Formula & Symmetry & System & Method & Remark & Result \\
\hline
wurtzite BeO & #186 & Si substitutional on Be & DD-RSH-CAM & the host's gap may be too wide & transition level (2+/0) above E$_{v}$ 7.94 eV; transition level (2+/0) below E$_{c}$ 3.73 eV; transition level (0/2−) above E$_{v}$ 9.23 eV; transition level (0/2−) below E$_{c}$ 2.45 eV \\
3C-SiC & #216 & Ar interstitial & HSE06 hybrid DFT & the carriers may be the host's own; a lower state may be missing; this method missed its lab check & double donor level (2+/+) above E$_{v}$ 1.44 eV; double donor level (2+/+) below E$_{c}$ 0.79 eV; donor level (+/0) above E$_{v}$ 2.06 eV; donor level (+/0) below E$_{c}$ 0.16 eV \\
Co interstitial in a-HfSiO$_{4}$ & - & averaged over the lowest-energy site in each cell & DD-PBE0 on r2SCAN geometries & not checked against measurements; a learned potential made the glass & triple donor level (3+/2+) above E$_{v}$ 1.29 eV; double donor level (2+/+) above E$_{v}$ 4.71 eV; donor level (+/0) above E$_{v}$ 5.71 eV \\
B-Nb$_{2}$O$_{5}$ & #15 & Cu interstitial & r2SCAN with HSE06 band edges & a lower state may be missing; less sure for a partly filled d or f shell; the host's gap is unsure & triple donor level (3+/2+) above E$_{v}$ 1.51 eV; triple donor level (3+/2+) below E$_{c}$ 2.55 eV; double donor level (2+/+) above E$_{v}$ 2.43 eV; double donor level (2+/+) below E$_{c}$ 1.63 eV \\
extra Cu atom in OSG (SiCOH) with a CH3:Si ratio of 1:3 & - & averaged over the lowest-energy site in each cell & r2SCAN+rVV10 on r2SCAN geometries & not checked against measurements; the glass is a bond-switching model & transition level (+/−) above E$_{v}$ 4.22 eV \\
monoclinic Al$_{7}$ScN$_{8}$ & #8 & Ni substitutional on Sc, alloy with an ordered atomic arrangement & r2SCAN with HSE06 band edges & less sure for a partly filled d or f shell; the host's gap may be too narrow; this method missed its lab check & donor level (+/0) above E$_{v}$ 0.98 eV; donor level (+/0) below E$_{c}$ 4.37 eV; acceptor level (0/−) above E$_{v}$ 2.89 eV; acceptor level (0/−) below E$_{c}$ 2.46 eV; double acceptor level (−/2−) above E$_{v}$ 4.89 eV; double acceptor level (−/2−) below E$_{c}$ 0.46 eV \\
diamond cubic Si & Fd-3m & vacancy of Si next to interstitial F, net spin 1 μB at charge 0 and 2 μB at charge -1 & DD-r2SCAN & the spin is unsure & acceptor level (0/−) above E$_{v}$ 0.88 eV; acceptor level (0/−) below E$_{c}$ 0.27 eV \\
YAl3N4 & Cm & Cu on Al's site, an ordered alloy, on the 2a site with 4 N neighbours at a mean 1.96 Å & G₀W₀@r2SCAN + r2SCAN relaxation energies & less sure for a partly filled d or f shell; the host's gap may be too narrow; not converged with the cell's size; not checked against measurements & double acceptor level (−/2−) above E$_{v}$ 2.33 eV \\
beta-Ga2O3 & C2/m & interstitial C, net spin 0 μB at charge +2 and 1 μB at charge +1 & HSE06 hybrid DFT & one charge is never the lowest (negative U) & double donor level (2+/+) above E$_{v}$ 3.77 eV; double donor level (2+/+) below E$_{c}$ 0.44 eV \\
Se-site Cl in free-standing 2H-MoSe$_{2}$ single layer & - & - & dielectric-dependent range-separated hybrid r2SCAN & such values missed their lab check & donor level (+/0) above E$_{v}$ 1.48 eV; donor level (+/0) below E$_{c}$ 0.96 eV; CTL (+1/0) w.r.t. vacuum -4.51 eV; acceptor level (0/−) above E$_{v}$ 2.22 eV; acceptor level (0/−) below E$_{c}$ 0.21 eV; CTL (0/-1) w.r.t. vacuum -3.76 eV \\
monoclinic HfO$_{2}$ & #14 & Zr substitutional on Hf paired with an O-site vacancy, on O bonded to 4 Hf at 2.20 Å on average, magnetization 1 μB per cell at charge +1 and 0 μB per cell at charge 0, not the lowest-energy form at charge +1 & DD-r2SCAN & - & donor level (+/0) above E$_{v}$ 4.15 eV; donor level (+/0) below E$_{c}$ 2.43 eV \\
tetragonal BaTiO3 & P4mm & interstitial P & HSE06 hybrid DFT & the perfect host is probably unstable at 0 K; a lower state may be missing; an unsure finite-size correction; the host's gap is unsure; this method missed its lab check & transition level (5+/3+) above E$_{v}$ 1.98 eV; transition level (5+/3+) below E$_{c}$ 1.39 eV \\